{"formula": "tetragonal K₄LiIrSn₉", "sg": "#107", "xc": "GGA-PBEsol", "cell volume per atom [Å³/atom]": 34.5}